- Mg at the Σ9 (114)[1-10] symmetric tilt grain boundary in fcc Ir, substituting for Ir 0.5 Å from the boundary plane, one solute atom per 1.25 nm²: r²SCAN (remark: this method missed its lab check) solute segregation energy, referenced to a substitutional site in bulk Ir (negative values favour segregation) -0.30 eV